Sc5SnTe5 (100) surface in No. 12, 18.4 Å film; HSE12s; density of states within about 0.2 eV of the Fermi energy 0.358 states/eV per atom
CrIr2 in No. 189; HSE06; density of states within about 0.2 eV of the Fermi energy 0.725 states/eV per atom
LaAg2Zn in No. 166; HSE12+SOC; density of states within about 0.2 eV of the Fermi energy 0.588 states/eV per atom; Fermi-surface average of vF 5.826 10⁵ m/s
La4AgZn2Al (10-10) surface in No. 166, 4.6 Å film; r²SCAN; density of states within about 0.2 eV of the Fermi energy 1.147 states/eV per atom
SrCuCrAs2 (100) surface in No. 119, 4.0 Å film; PBEsol; density of states within about 0.2 eV of the Fermi energy 0.300 states/eV per atom; spin polarization around the Fermi energy 100 %; largest local magnetic moment (spin contribution) 2.936 Bohr magnetons
Zr3Ti3SiAs2 in No. 189; HSE06; density of states within about 0.2 eV of the Fermi energy 0.272 states/eV per atom
KAgF3 (potassium trifluoroargentate(II)) in No. 62, (100)-oriented surface, 9.2 Å film; AM05; density of states within about 0.2 eV of the Fermi energy 0.247 states/eV per atom
Zr3Ni4Si2 (10-10) surface in No. 189, 5.4 Å film; r²SCAN; density of states within about 0.2 eV of the Fermi energy 0.936 states/eV per atom
CoPt2Pd in No. 123; BEEF-vdW; density of states within about 0.2 eV of the Fermi energy 0.964 states/eV per atom; Fermi-surface average of vF 4.194 10⁵ m/s; spin polarization around the Fermi energy -41.32 %; largest local magnetic moment (spin contribution) 2.006 Bohr magnetons
Sc2AgGa2 in P4/mbm; PBEsol; density of states within about 0.2 eV of the Fermi energy 0.648 states/eV per atom; G_VRH 56.03 GPa; polycrystalline Young's modulus (Hill) 139.8 GPa; elastic stiffness constant C11 163.3 GPa; elastic stiffness constant C12 53.02 GPa; elastic stiffness constant C13 70.54 GPa
V3Mo2Ru (110) surface in No. 123, 6.4 Å film; PBEsol; density of states within about 0.2 eV of the Fermi energy 1.151 states/eV per atom
ordered YAs0.5Sb0.5, (11-20) thin film, about 8 Å thick (on the ordered crystal's own axes), with La for the outermost Y; HSE06; density of states within about 0.2 eV of the Fermi energy 0.101 states/eV per atom